[r2SCAN shifted to the HSE06 gap] monoclinic MoK2I4O14 (C2/c, #15): onset of direct absorption at 1 per μm = 4.54 eV, calculated onset above band gap = 0.18 eV, onset of direct absorption at 10 per μm = 4.65 eV, direct absorption at 589 nm = 0.00 per μm, efficiency of an ideal solar cell 0.5 μm thick by direct absorption = 0.0 %
[r2SCAN+rVV10] monoclinic NpCeSr2P4 (P2/m, #10): net moment = 0.0 μB/atom
[HSE06] AgNiTiS3 (P21/m): sizes of the largest moments within atomic spheres (Ni) = 0.96 μB
[r2SCAN] monoclinic Nb2SnMg2O8 (C2/c, #15): field gradient Vzz (Nb) = 9.32 ×10²¹ V/m², field gradient's asymmetry (Nb) = 0.71, quadrupole coupling size (Nb) = 72.1 MHz, highest NQR line (Nb) = 11.5 MHz